DFT results

| Formula | Space group | Case | Theory | Remark | Result |
|---|---|---|---|---|---|
| ordered Ba$_{0.5}$Ca$_{0.5}$As | #187 | -1% strain applied along the [1-100] axis | HSE | without LO-TO splitting | highest Γ-point phonon frequency 230 cm^-1 |
| YCu$_{3}$AgZn$_{2}$ | #42 | - | PET-OMat-S (machine-learned potential) | - | arithmetic mean of the Voigt and Reuss shear moduli 28.63 GPa; E$_{Hill}$ 78.16 GPa; highest Gamma-point phonon wavenumber of the calculated cell 246.7 cm^-1; enthalpy of mixing ΔH$_{mix}$ from the I4/mmm end members YCu$_{4}$Zn$_{2}$ and YAg$_{4}$Zn$_{2}$ 21.40 meV atom⁻¹; Poisson's ratio (Voigt–Reuss–Hill average) 0.365; longitudinal wave velocity of the polycrystalline aggregate 4.159 km s⁻¹ |